Calculated properties

| crystal | system | functional | remark | ¹⁷O quadrupole coupling constant (C_Q) [MHz] |
|---|---|---|---|---|
| amorphous InGaZnO4 | O atom (bonded to 3 In and 1 Zn; 3.55 Å from the defect) at interstitial H (charge -1; as H on metal; nearest metals In at 1.8 Å, In at 1.9 Å, Ga at 3.1 Å, Ga at 3.2 Å and Zn at 3.4 Å) | LAK on r²SCAN geometries | such values missed their lab check; a learned potential made the glass; usually not the lowest form at this charge; includes a lasting rearrangement of the glass | -1.99 |